DFT results

crystal  symmetry  case  functional  remark  formation energy [eV]
CSn  P6₃mc  neutral Sn vacancy defect (v_Sn) (site 2 of 2), carbon-rich, 32 atoms/cell  revPBE+D3(BJ)  doubtful: it includes the strain energy of another functional's geometry  7.63
Ni2In3  P-3m1  neutral In vacancy (6-fold site), 30-atom cell, In-rich  PBE  doubtful  1.69
WMoCuAl5  P4/mmm  neutral Al-on-Cu antisite, 32-atom cell, from the pure elements  LDA  doubtful: it includes the strain energy of another functional's geometry  -0.46
Al₃As₄Ga₂Sb  Cm  neutral As vacancy defect (v_As) (site 2 of 4), 30-atom cell, chemical potentials of the pure elements  PBEsol  doubtful: it includes the strain energy of another functional's geometry  3.87
C15 Fe₂Hf  -  neutral Hf vacancy defect (v_Hf), iron-rich, 24 atoms/cell  SevenNet-l3i5 (machine-learned potential)  -  1.60
AsInPt₅  P4/mmm  neutral In-on-As antisite (In_As), 28-atom cell, chemical potentials of the pure elements  SevenNet-l3i5 (machine-learned potential)  -  0.88
zinc blende AlP  -  neutral Cu interstitial defect (Cuᵢ), phosphorus-rich, 54 atoms/cell  r2SCAN  doubtful  1.88
eta-Hf₃N₂  -  neutral N vacancy defect (v_N), nitrogen-rich, 35 atoms/cell  PBEsol  -  3.81